Calculated properties

crystal; space group; case; functional; remark; result
Hf2Mo3Si4 (010); P21/c; 10.0 Å thick; HSEsol; -; density of states within about 0.2 eV of the Fermi energy 0.340 states/eV per atom
NbWPd2Si2; P21/m; (010) surface, 7.4 Å film; r2SCAN+SOC; -; density of states within about 0.2 eV of the Fermi energy 0.639 states/eV per atom
Cu3Sn2Bi (10-10); P63/mmc; 3.6 Å thick; HSE06; -; density of states within about 0.2 eV of the Fermi energy 0.426 states/eV per atom
ZrPd2Al5; -; slab cut parallel to the (100) plane, around 10 Å in thickness, indices relative to the ordered structure's axes, outermost Al exchanged for Cd; PBEsol; -; density of states within about 0.2 eV of the Fermi energy 0.526 states/eV per atom
Nb2V3Fe (10-10); P63/mmc; 12.9 Å thick; r2SCAN; -; density of states within about 0.2 eV of the Fermi energy 1.194 states/eV per atom
Ti5IrGa2; I4/mmm; -; LDA; -; density of states within about 0.2 eV of the Fermi energy 0.699 states/eV per atom
Ca2PtAu (110); P4/mmm; 9.9 Å thick; r2SCAN+SOC; doubtful; density of states within about 0.2 eV of the Fermi energy 0.458 states/eV per atom
Hf3Pd5; P4/mmm; (110) surface, 9.6 Å film; WC; -; density of states within about 0.2 eV of the Fermi energy 0.617 states/eV per atom
Fe5Ir; Cmmm; -; PBEsol; -; "density of states within about 0.2 eV of the Fermi energy 0.924 states/eV per atom; spin polarization ratio near the Fermi energy 22.27 %; G_VRH 96.07 GPa; Hill-averaged Young's modulus 249.6 GPa; maximum local spin moment 2.535 Bohr magnetons; Poisson's ratio (Voigt–Reuss–Hill average) 0.299"
Hf2S3; -; slab cut parallel to the (010) plane, thickness ~11 Å, Te replacing the outermost S atoms; LDA; -; density of states within about 0.2 eV of the Fermi energy 0.389 states/eV per atom
Sc2NiGa; P4/mmm; (110) surface, 6.8 Å film; r2SCAN-L; doubtful; density of states within about 0.2 eV of the Fermi energy 0.740 states/eV per atom
Ni5As2 (110); Ibam; 10.3 Å thick; PBEsol; -; density of states within about 0.2 eV of the Fermi energy 0.717 states/eV per atom